Computed values

Q: What does ωB97M-V/SMD//B3LYP-D4 give for the conversion of SiF3(SiH3) and HOCl to HCl and SiF3(OSiH3) in an aqueous medium (1 molar in pure water, molecules treated as undissociated, explicit solvent omitted) (remark: checked against only a few measurements)?
A: The ΔG at 25 °C is -449.0 kJ mol⁻¹ and the electronic reaction energy is -456.8 kJ mol⁻¹.

Task: estimate the DFT-HSE06 result for the oxygen-vacancy–nitrogen complex near the interface of m-HfO2(001) grown on a-SiO2 (d = 0.5 Å from interface 2 into m-HfO2) (remark: one site in one model; this method missed its lab check).
Answer: thermodynamic transition level ε(0/-1) referenced to the valence band maximum of monoclinic HfO2 2.14 eV

Task: estimate the vdW-DF2 result for MoF6 on the clean Ti-terminated TiN(111) surface (adsorbed as the whole molecule, 1.08 per square nanometre) (remark: the same calculation in r2SCAN+rVV10 missed its lab check; at best metastable, as a reacted form is lower in r2SCAN+rVV10).
Answer: adsorption energy (negative if bound) -4.68 eV

Q: What does r²SCAN+rVV10 give for an isolated slab with 6 metal-atom layers built from bulk ferroelectric Pca21 Hf0.5Zr0.5O2 in the (001) orientation (polar axis c, Hf and Zr in alternate planes, 1×2 cell, with 2 × (OH⁻ added on the positive face and H⁺ added on the negative face), doped with 1 Ta for Hf and 1 N for O per 53 Å² cell, dopants in the outermost cation layer at the polarization's positive face) (remark: not checked against measurements; includes a lasting rearrangement of the host)?
A: The average effective coordination number (ECN) of tantalum atoms is 5.2, the average length of the bonds formed by tantalum is 1.956 Å, the average Bader charge of Ta is 2.89 e, the mean number of cations bound to NH2 is 2, the mean bond length of NH2 is 2.27 Å and the mean Bader charge of NH2 is -0.61 e.

Q: What does ωB97M-V/SMD//B3LYP-D4 give for the transition state in the aqueous oxidation of the Ge-H bond of GeH2(GeH3)-H (a cluster model of germanium) by H2O2 with HCl (3 further explicit waters, etchant at 1 mol/L, its parts already together, one-step oxidation; at this point: Ge-O forms, H-O forms, Ge-H breaks and O-O breaks) (remark: probably too high, as this functional overestimates saddles with a long O-O bond)?
A: The Ge–H(leaving group) Wiberg bond index is 0.70, the charge of the central Ge in Knizia's intrinsic atomic orbital scheme is 0.34 e, the IAO charge q(H) of the leaving atom is -0.01 e and the Wiberg bond order of the Ge–O bond being formed is 0.11.

Q: What does optB88-vdW//rev-vdW-DF2 give for the reaction Ir(EtCp)(cod)* → Ir(cyclo[CCH2CH2CHCHCH2CH2CH])(EtCp)* + H* on Ir(100) (cod: 1,5-cyclooctadiene) (remark: the same calculation in rev-vdW-DF2 missed its lab check)?
A: The barrier height from the adsorbed reactant to the transition state is 0.69 eV and the transition-state energy relative to the gas-phase reactant is -1.15 eV.

Q: What does PBEsol on r²SCAN geometries give for Na substituted at the W position in non-crystalline W50Si20N30 (site average) (remark: not checked against measurements; a learned potential made the glass; some hops differ from the host atom's; only 1 site gave a value; sites were chosen for an easy hop of the host's atom)?
A: The vacancy-hop activation energy relative to W self-diffusion (migration barrier difference minus binding energy) is -1.35 eV.

Task: estimate the RPBE result for diffusion of the pair of substitutional Sn and a vacancy on Si sites along the (113) twin boundary in C54 TiSi2 (in the a<b<c setting) (remark: not checked against measurements).
Answer: migration barrier along [1-10] 1.62 eV, in-plane diffusion barrier normal to [1-10] 2.38 eV, lowest-direction migration energy relative to bulk 0.79 eV and migration barrier in the easiest direction minus the bulk's, plus the segregation energy -1.71 eV

Task: estimate the transition-state theory on r²SCAN+rVV10 result for an isolated W adatom on strained Al(111) (in-plane ε_xx = ε_yy = −1.5%) (remark: not checked against measurements; the adatom is metastable, as it's lower once it enters or rearranges the surface; the prefactor is assumed, and may be tenfold off).
Answer: site-exchange rate per path with a top-layer atom, 25 °C 3000 s⁻¹, site-exchange rate per path with a top-layer atom, 100 °C 280000 s⁻¹, site-exchange rate per path with a top-layer atom, 250 °C 5.4e+07 s⁻¹ and site-exchange rate per path with a top-layer atom, 400 °C 1.1e+09 s⁻¹

Task: estimate the RPBE on rescaled rev-vdW-DF2 geometries result for Ir substituting for one Ru atom at a depth of 4.6 Å in Ru(10-10) (remark: the same calculation in rev-vdW-DF2 missed its lab check on pure metals).
Answer: energy to replace one ruthenium atom with iridium using the elemental solids as reservoirs -0.24 eV

Q: What does DFT-r2SCAN give for an O atom (bonded to 2 In and 2 Zn; 3.24 Å from the defect) at an O vacancy holding two H (charge +2; as one H on metal and a hydroxyl; the missing O was bonded to 3 In and 1 Zn; nearest metals Zn at 1.7 Å, In at 2.0 Å, In at 2.6 Å, In at 3.0 Å and In at 3.6 Å) in amorphous In-Zn oxide (In:Zn = 1:3) (remark: such values missed their lab check; a learned potential made the glass; the sign means little, as η is near 1)?
A: The C_Q (e²qQ/h) of ¹⁷O is -2.02 MHz and the electric-field-gradient (EFG) asymmetry η is 0.93.

Q: What does r²SCAN on HSE06 geometries give for the Fe_{i} defect in diamond-cubic Ge (space group No. 227) (experimental lattice constants, +1 charge state, S = 3/2, approximate C_3v symmetry)?
A: The total spin-up minus spin-down population of the Fe atoms is 2.77 electrons and the total spin-up minus spin-down population of the Ge atoms is 0.23 electrons.

Q: What does harmonic transition-state theory on r²SCAN+rVV10//rev-vdW-DF2 give for Al(CH3)2Br* → Al(CH3)2* + Br* over the clean Al-terminated D023-ZrAl3(110) surface (remark: the same calculation in rev-vdW-DF2 missed its lab check on barriers)?
A: The log₁₀ of the forward rate constant k_f (s⁻¹) at 200 °C is 11.8, the log₁₀ of the forward rate constant k_f (s⁻¹) at 300 °C is 11.9, the log₁₀ of the forward rate constant k_f (s⁻¹) at 400 °C is 11.9, the base-10 logarithm of the per-site reverse rate constant in s⁻¹ at 300 °C and unit coverages is 11.3 and the log10 γ at 300 °C, γ = reaction probability per gas-surface collision is 0.0.

Q: What does DFT-r2SCAN give for Hf (space group P63/mmc) (in shear on (10-10) along [-12-10], other stresses relaxed)?
A: The length of the most stretched Hf–Hf bond at 11.2% shear strain is 3.397 Å, the length of the most stretched Hf–Hf bond at 12.2% shear strain is 3.425 Å and the length of the most stretched Hf–Hf bond at 14% shear strain is 3.476 Å.

Q: What does r²SCAN molecular dynamics give for a recoiling O atom in HfO2 (monoclinic baddeleyite, a < b < c, β = 99°, bonded to 3 Hf, 192-atom supercell at 0 K, recoil along [-0.48 0.21 1], 46° from pointing at a bonded neighbour, impact parameter 1.1 Å to the O atom 2.5 Å ahead) (remark: the pseudopotentials are a few % off in the closest collision)?
A: The largest single-atom E_kin excluding the struck atom, following a recoil of 81 eV is 18.0 eV and the largest single-atom E_kin excluding the struck atom, following a recoil of 88.7 eV is 15.7 eV.

Q: What does harmonic transition-state theory on RPBE//rev-vdW-DF2 give for the reaction SiH3N(C(CH3)(NCH(CH3)2))(CH(CH3)2)* → iPr-amd* + SiH3* on Co/Si-terminated CoSi2(110) (iPr-amd: N,N'-diisopropylacetamidinate) (remark: a lower, chelated state may have been missed; the path may rise further; it probably has a faster way to split; only an estimate, as no saddle converged; the reactant is unbound in this method, so this means little)?
A: The log₁₀ of the forward rate constant k_f (s⁻¹) at 200 °C is 12.5, the log₁₀ of the forward rate constant k_f (s⁻¹) at 300 °C is 12.4 and the log₁₀ of the forward rate constant k_f (s⁻¹) at 400 °C is 12.4.

Q: What does DFT-PBEsol give for anatase TiO2 with 1 Mg for Ti and 1 W for Ti in 16 formula units (lowest arrangement found, stress-free, space group Pmm2, the ideal anatase cell's axes a ≤ b) (remark: the same calculation in r2SCAN+rVV10 missed its lab check)?
A: The soft-mode frequency (E ∥ a) is 118 cm^-1, the frequency of the soft mode polarized along b is 223 cm^-1, the ω_soft (E ∥ c) is 309 cm^-1, the relative contribution of the soft mode to the lattice dielectric constant along a is 0.19, the soft-mode fraction of the ionic dielectric constant along b is 0.18 and the fraction of the c-axis ionic permittivity due to the soft mode is 0.13.

Task: estimate the r²SCAN+rVV10 result for polar orthorhombic (Pca21) HfO2 with Gd on 6.25% of the cation sites and compensating vacancies on 1.56% of the O sites ((111) film at +1% biaxial strain, one quasi-random Hf30Gd2O63 cell, uniform polarization reversal through the tetragonal structure).
Answer: mean displacement of the anion sublattice relative to the cation sublattice 0.521 Å and path-averaged dynamical charge of the anion -1.94 e

Task: estimate the DFT-r2SCAN result for an H atom (neighbours In at 1.78 Å (which has 3 O), In at 2.29 Å (5 O); nearest O at 2.63 and 2.78 Å) at an O vacancy holding one H (charge +1; as H on metal; the missing O was bonded to 4 In; nearest metals In at 2.0 Å, In at 2.4 Å, In at 2.5 Å, In at 2.7 Å and Zn at 3.1 Å) in a-In-Zn-O (cation ratio In:Zn = 5:1) (remark: such values missed their lab check, which had only other elements; a learned potential made the glass).
Answer: electric quadrupole coupling constant C_Q of the ²H nucleus 0.048 MHz and electric-field-gradient (EFG) asymmetry η 0.23

Q: What does harmonic transition-state theory on r²SCAN+rVV10//rev-vdW-DF2 give for the reaction Mo(N(CH3)2)4* → Mo(N(CH3)2)3* + N(CH3)2* on Mo(110) precovered with 14.3 Al per nm² (1.75 nm² cell) (remark: the same calculation in rev-vdW-DF2 missed its lab check on clean surfaces' barriers; the path may rise further; only an estimate, as no saddle converged; may be too fast, as any rise to the separated fragments isn't counted)?
A: The log₁₀ of the forward rate constant k_f (s⁻¹) at 200 °C is 6.8, the log₁₀ of the forward rate constant k_f (s⁻¹) at 300 °C is 7.7, the log₁₀ of the forward rate constant k_f (s⁻¹) at 400 °C is 8.4 and the log10 γ at 300 °C, γ = reaction probability per gas-surface collision is -0.9.

Q: What does G0W0@ωB97X-D3(BJ)//ωB97X-D3(BJ) give for gaseous WF5(NEt2) (name: (diethylamido)pentafluorotungsten) (remark: not checked against measurements)?
A: The ionization energy of occupied level 1, counted from the highest, degenerate levels grouped is 10.3 eV, the ionization energy of occupied level 2, counted from the highest, degenerate levels grouped is 12.5 eV, the ionization energy of occupied level 3, counted from the highest, degenerate levels grouped is 13.3 eV, the ionization energy of occupied level 4, counted from the highest, degenerate levels grouped is 13.8 eV, the ionization energy of occupied level 5, counted from the highest, degenerate levels grouped is 14.0 eV and the ionization energy of occupied level 6, counted from the highest, degenerate levels grouped is 14.0 eV.

Q: What does RPBE+D4 give for diffusion of fluorine in bulk rhodium (remark: the same calculation in r2SCAN missed its lab check)?
A: The Q (formation + migration) is 2.59 eV.

Q: What does DFT-r2SCAN give for an O atom (bonded to 3 Ga at 1.82 to 1.91 Å) in Ga2O3 (amorphous) (quenched sample no. 6, free of defects) (remark: such values missed their lab check; a learned potential made the glass)?
A: The C_Q (e²qQ/h) of ¹⁷O is 5.43 MHz and the electric-field-gradient (EFG) asymmetry η is 0.51.

Task: estimate the r²SCAN+rVV10 result for a shorted capacitor of tetragonal (P4mm) BaTiO3 (001) between Ru(0001) electrodes (11 cation planes thick, ending in TiO2, hcp Ru strained to fit the film, abrupt single-domain model, planes counted from the interface that the polarization points away from) (remark: not checked against measurements).
Answer: out-of-plane polar off-centering of cations relative to anions in cation plane 7 0.06 Å, out-of-plane polar off-centering of cations relative to anions in cation plane 8 0.04 Å, out-of-plane polar off-centering of cations relative to anions in cation plane 9 0.03 Å, out-of-plane polar off-centering of cations relative to anions in cation plane 10 0.03 Å and out-of-plane polar off-centering of cations relative to anions in cation plane 11 -0.06 Å